Task: estimate the HSE06 on r²SCAN geometries result for a Zn atom (bonded to 4 O; 3.74 Å from the defect) at interstitial H (charge -1; as a hydroxyl; nearest metals Ga at 2.4 Å, Zn at 2.5 Å, Ga at 3.1 Å, Ga at 3.6 Å and Zn at 3.6 Å) in low-density non-crystalline InGaZnO$_{4}$ (mass density 5.24 g/cm³) (remark: such values missed their lab check; a learned potential made the glass; it may ionize in a larger cell; metals trap two of the electrons, and in HSE06 such forms are almost never as stable as charge +1; includes a lasting rearrangement of the glass).
Answer: quadrupole coupling C_Q of ⁶⁷Zn 34.3 MHz